DFT results

amorphous SiO2 with 4.1×10¹⁴ OH/cm², reaction O-[C4H12NSi]* + HfCp(NMe2)3 → O-Hf(C5H5)(NMe2)2* + [C4H12NSi]NMe2 (HfCp(NMe2)3 = (cyclopentadienyl)tris(dimethylamido)hafnium) at a full inhibitor layer of bis(dimethylamino)dimethylsilane (bound by SiMe2(NMe2)2 + H* → SiC4H12N* + C2H7N; 2.1 per nm²), 1.45 nm² of surface per supercell
functional: ωB97M-V//r2SCAN+rVV10
remark: not checked against measurements; an unconfirmed saddle; one patch of a glass that a learned potential made; the slab has a lower form
transition-state energy (relative to the separated reactants): 1.32 eV
activation barrier (from the adsorbed state): 2.25 eV